Computed values

Calculations on HfCl4 adsorbed on a full inhibitor layer of aniline (bound by aniline → C6H6N* + ½ H2; 1.9 per nm²) on bare Ru(0001) slab (A = 1.57 nm² per cell) with r²SCAN+rVV10 yield a d(Hf_ads–Ru_surf), shortest of 2.63 angstrom, a closest approach of the molecule's Hf to any inhibitor N atom of 2.17 angstrom, a height of the precursor Hf atom above the topmost heavy atom of the undisturbed layer of 0.2 angstrom and a total Bader charge of the adsorbed molecule of -0.35 e.